DFT results

r²SCAN and r²SCAN+rVV10 run on NbAg3Te2S2 (Cmm2, No. 35) finished: index of refraction for a-polarized light = 2.562, refractive index for polarisation parallel to the b-axis = 2.460, index of refraction for c-polarized light = 2.395
r2SCAN run on YBiMg2O6 (yttrium bismuth magnesium oxide) (R3, No. 146) finished: ordinary index of refraction n_o (E ⊥ c) = 2.066, index of refraction for c-polarized light = 2.012
r2SCAN run on AgMgInF6 (silver magnesium indium fluoride) (P4_2nm, No. 102) finished: ordinary index of refraction n_o (E ⊥ c) = 1.520, index of refraction for c-polarized light = 1.550
r2SCAN run on InGaS3 (P61) finished: ordinary index of refraction n_o (E ⊥ c) = 2.318, index of refraction for c-polarized light = 2.353